First-principles data

MnFeSb6 (C2/m) was studied in r²SCAN+rVV10, where its V_zz at the Mn nucleus equals 0.60 ×10²¹ V/m², its asymmetry parameter of the electric field gradient at Mn equals 0.85, its magnitude of e²qQ/h at the Mn site equals 4.78 MHz, its Mn NQR frequency ν_NQR (highest line) equals 1.29 MHz, its V_zz at the Fe nucleus equals -1.27 ×10²¹ V/m² and its asymmetry parameter of the electric field gradient at Fe equals 0.89.

YScMgAg intermetallic (#99) was studied in r2SCAN, where its V_zz at the Mg nucleus equals 0.33 ×10²¹ V/m², its asymmetry parameter of the electric field gradient at Mg equals 0.00, its magnitude of e²qQ/h at the Mg site equals 1.60 MHz, its Mg NQR frequency ν_NQR (highest line) equals 0.479 MHz, its V_zz at the Ag nucleus equals -3.43 ×10²¹ V/m² and its asymmetry parameter of the electric field gradient at Ag equals 0.00.

Within r2SCAN, Y3Mg3PdCu2 (P-62m) is found to have a V_zz at the Pd nucleus of 1.44 ×10²¹ V/m², an asymmetry parameter of the electric field gradient at Pd of 0.00, a magnitude of e²qQ/h at the Pd site of 23.0 MHz, a Pd NQR frequency ν_NQR (highest line) of 6.90 MHz, a V_zz at the Cu nucleus of 2.37 ×10²¹ V/m² and an asymmetry parameter of the electric field gradient at Cu of 0.00.

the potassium palladium fluoride KPdF₄ (#63) was studied in r2SCAN, where its V_zz at the K nucleus equals 1.68 ×10²¹ V/m², its asymmetry parameter of the electric field gradient at K equals 0.37, its magnitude of e²qQ/h at the K site equals 2.44 MHz and its K NQR frequency ν_NQR (highest line) equals 1.25 MHz.

Bi4V2O11 (P2/c) was studied in r2SCAN, where its V_zz at the V nucleus equals -4.13 ×10²¹ V/m², its asymmetry parameter of the electric field gradient at V equals 0.31, its magnitude of e²qQ/h at the V site equals 5.19 MHz and its V NQR frequency ν_NQR (highest line) equals 1.10 MHz.

the scandium bismuth antimonide Sc₅Bi₂Sb₂ (#64) was studied in r2SCAN, where its V_zz at the Bi nucleus equals -15.8 ×10²¹ V/m², its asymmetry parameter of the electric field gradient at Bi equals 0.88, its magnitude of e²qQ/h at the Bi site equals 161 MHz, its Bi NQR frequency ν_NQR (highest line) equals 25.1 MHz, its V_zz at the Sb nucleus equals 4.73 ×10²¹ V/m² and its asymmetry parameter of the electric field gradient at Sb equals 0.15.

Sr₂Ag₃ZnSn₄ intermetallic (#115) was studied in r2SCAN, where its V_zz at the Sr nucleus equals 2.53 ×10²¹ V/m², its asymmetry parameter of the electric field gradient at Sr equals 0.29, its magnitude of e²qQ/h at the Sr site equals 18.7 MHz, its Sr NQR frequency ν_NQR (highest line) equals 3.09 MHz, its V_zz at the Zn nucleus equals -1.75 ×10²¹ V/m² and its asymmetry parameter of the electric field gradient at Zn equals 0.00.

Within r2SCAN, BaGa₂Sn₂ intermetallic (#139) is found to have a V_zz at the Ba nucleus of 0.21 ×10²¹ V/m², an asymmetry parameter of the electric field gradient at Ba of 0.00, a magnitude of e²qQ/h at the Ba site of 1.19 MHz, a Ba NQR frequency ν_NQR (highest line) of 0.594 MHz, a V_zz at the Ga nucleus of -4.32 ×10²¹ V/m² and an asymmetry parameter of the electric field gradient at Ga of 0.00.

Within r2SCAN, ScMgGa₄ intermetallic (#71) is found to have a V_zz at the Sc nucleus of 1.62 ×10²¹ V/m², an asymmetry parameter of the electric field gradient at Sc of 0.36, a magnitude of e²qQ/h at the Sc site of 8.64 MHz, a Sc NQR frequency ν_NQR (highest line) of 1.83 MHz, a V_zz at the Mg nucleus of 1.50 ×10²¹ V/m² and an asymmetry parameter of the electric field gradient at Mg of 0.31.

the radium lutetium iridium oxide Ra₄LuIr₃O₁₂ (#166) was studied in r2SCAN, where its V_zz at the Lu nucleus equals 4.03 ×10²¹ V/m², its asymmetry parameter of the electric field gradient at Lu equals 0.00, its magnitude of e²qQ/h at the Lu site equals 340 MHz and its Lu NQR frequency ν_NQR (highest line) equals 72.9 MHz.

Within r²SCAN+U, LiFeGe₂O₆ (#15) is found to have a V_zz at the Ge nucleus of -5.23 ×10²¹ V/m², an asymmetry parameter of the electric field gradient at Ge of 0.72, a magnitude of e²qQ/h at the Ge site of 24.8 MHz and a Ge NQR frequency ν_NQR (highest line) of 3.95 MHz.

A15 V₃Rh was studied in r2SCAN, where its V_zz at the V nucleus equals 1.50 ×10²¹ V/m², its asymmetry parameter of the electric field gradient at V equals 0.00, its magnitude of e²qQ/h at the V site equals 1.89 MHz, its V NQR frequency ν_NQR (highest line) equals 0.405 MHz and its V_zz at the Rh nucleus equals 0.00 ×10²¹ V/m².

Within r2SCAN, LaBS3 (P21/m) is found to have a V_zz at the La nucleus of 2.11 ×10²¹ V/m², an asymmetry parameter of the electric field gradient at La of 0.65, a magnitude of e²qQ/h at the La site of 10.5 MHz, a La NQR frequency ν_NQR (highest line) of 2.16 MHz, a V_zz at the B nucleus of 2.45 ×10²¹ V/m² and an asymmetry parameter of the electric field gradient at B of 0.01.

the barium zirconium telluride BaZr₄Te₈ (#166) was studied in r²SCAN+rVV10, where its V_zz at the Ba nucleus equals -5.03 ×10²¹ V/m², its asymmetry parameter of the electric field gradient at Ba equals 0.00, its magnitude of e²qQ/h at the Ba site equals 28.7 MHz and its Ba NQR frequency ν_NQR (highest line) equals 14.4 MHz.

Ba₈RhCu₂ intermetallic (#12) was studied in r²SCAN+rVV10, where its V_zz at the Cu nucleus equals 3.71 ×10²¹ V/m², its asymmetry parameter of the electric field gradient at Cu equals 0.37, its magnitude of e²qQ/h at the Cu site equals 19.7 MHz and its Cu NQR frequency ν_NQR (highest line) equals 10.1 MHz.

CsHg₂ intermetallic (#74) was studied in r2SCAN, where its V_zz at the Cs nucleus equals 1.43 ×10²¹ V/m², its asymmetry parameter of the electric field gradient at Cs equals 0.40, its magnitude of e²qQ/h at the Cs site equals 0.119 MHz and its Cs NQR frequency ν_NQR (highest line) equals 0.025 MHz.